Simulation summary

At the r2SCAN+rVV10 level, the (103) surface of tetragonal Ta<sub>5</sub>W<sub>3</sub> [P4/mmm] shows a γ<sub>surf</sub> of 3.41 J/m².
According to r²SCAN, the (20-1) surface of monoclinic CuGeSiP<sub>3</sub> [Cm] has a γ<sub>surf</sub> of 0.83 J/m².
According to r²SCAN, the (001) surface of tetragonal GaSn<sub>2</sub>Bi [I-42d] has a γ<sub>surf</sub> of 0.51 J/m².
According to r²SCAN, the (101) surface of Be2SnSiAs4 [I-4] (remark: may be polar) has a γ<sub>surf</sub> of 1.02 J/m².
At the r²SCAN level, the (111) surface of orthorhombic Bi<sub>24</sub>Sb<sub>2</sub>O<sub>41</sub> [P222] shows a γ<sub>surf</sub> of 0.59 J/m².
According to GGA-PBEsol, the (11-20) surface of Ti4V3 [R-3m] has a γ<sub>surf</sub> of 2.16 J/m².
According to r²SCAN, the (010) surface of ErNiAl4 [Cmcm] (no spin) has a γ<sub>surf</sub> of 1.47 J/m².
According to r2SCAN+rVV10, the (301) surface of tetragonal Cd<sub>2</sub>SiS<sub>4</sub> [I-42m] has a γ<sub>surf</sub> of 0.50 J/m².
According to r²SCAN, the (0001) surface of Sc6ReO12 [R-3] has a γ<sub>surf</sub> of 0.89 J/m².
At the r2SCAN+rVV10 level, the (20-1) surface of Cu2In2Te3S [C2] shows a γ<sub>surf</sub> of 0.53 J/m².
According to r²SCAN, the (110) surface of B2 HfRh has a γ<sub>surf</sub> of 1.56 J/m².
At the r²SCAN level, the (10-12) surface of hexagonal InHf<sub>3</sub>N<sub>2</sub> [P6<sub>3</sub>/mmc] shows a γ<sub>surf</sub> of 1.72 J/m².
At the r²SCAN level, the (211) surface of cubic Mo<sub>3</sub>Re<sub>2</sub>C [P4<sub>1</sub>32] shows a γ<sub>surf</sub> of 2.96 J/m².
At the r2SCAN+rVV10 level, the (010) surface of (XeF2)(N2O4) [P-1] shows a γ<sub>surf</sub> of 0.17 J/m².
At the r²SCAN level, the (100) surface of γ-triphosphorus pentanitride shows a γ<sub>surf</sub> of 1.69 J/m².
At the r²SCAN level, the (10-10) surface of hexagonal TaZn<sub>2</sub> [P6<sub>3</sub>/mmc] shows a γ<sub>surf</sub> of 2.13 J/m².
According to r²SCAN, the (100) surface of tetragonal Al<sub>2</sub>SeS<sub>2</sub> [I4<sub>1</sub>md] has a γ<sub>surf</sub> of 0.63 J/m².
At the r2SCAN+U level, the (10-17) surface of Ni2FeSbO6 [R3] (remark: may be polar) shows a γ<sub>surf</sub> of 1.50 J/m².
According to r2SCAN+rVV10, the (021) surface of monoclinic Rb<sub>2</sub>Sb<sub>3</sub>Te<sub>6</sub> [C2/m] has a γ<sub>surf</sub> of 0.24 J/m².
At the r2SCAN+rVV10 level, the (001) surface of tetragonal YPd<sub>5</sub>Al<sub>2</sub> [I4/mmm] shows a γ<sub>surf</sub> of 1.90 J/m².
Experiment gives Si3N4 (phase not stated) a mean surface energy of 1.8 J/m² (clean powder surface). According to r²SCAN, the (10-10) surface of α-silicon nitride [P31c] (remark: may be polar) has a γ<sub>surf</sub> of 2.86 J/m².
According to r²SCAN, the (100) surface of monoclinic BaErAgS<sub>3</sub> [C2/m] has a γ<sub>surf</sub> of 0.45 J/m².
According to r²SCAN, the (100) surface of tetragonal Mg<sub>2</sub>SnSiP<sub>4</sub> [I-4] has a γ<sub>surf</sub> of 1.05 J/m².
According to r²SCAN, the (112) surface of orthorhombic Ni<sub>3</sub>RhZn<sub>4</sub> [Pmmm] (spin-unpolarized) has a γ<sub>surf</sub> of 1.78 J/m².
At the r2SCAN+rVV10 level, the (401) surface of monoclinic Ta<sub>2</sub>NiSe<sub>7</sub> [C2/m] (spin-unpolarized) shows a γ<sub>surf</sub> of 0.26 J/m².
At the r2SCAN+rVV10 level, the (41-50) surface of S [R-3] shows a γ<sub>surf</sub> of 0.19 J/m².
According to r²SCAN, the (31-1) surface of monoclinic Mg<sub>2</sub>Sn<sub>2</sub>As<sub>3</sub>P [C2] has a γ<sub>surf</sub> of 0.70 J/m².
At the r²SCAN level, the (012) surface of SrNb2O6 [P21/c] shows a γ<sub>surf</sub> of 0.84 J/m².
At the r2SCAN+rVV10 level, the (10-13) surface of hexagonal WRu<sub>3</sub> [P6<sub>3</sub>/mmc] shows a γ<sub>surf</sub> of 3.36 J/m².
According to r²SCAN, the (01-12) surface of rhombohedral SrTi(BO<sub>3</sub>)<sub>2</sub> [R-3] has a γ<sub>surf</sub> of 0.78 J/m².
At the r²SCAN level, the (011) surface of orthorhombic Y<sub>2</sub>Ni<sub>2</sub>Al [Immm] (spin-unpolarized) shows a γ<sub>surf</sub> of 1.33 J/m².
At the r²SCAN level, the (110) surface of cubic NiGaGe [F-43m] (spin-unpolarized) shows a γ<sub>surf</sub> of 1.23 J/m².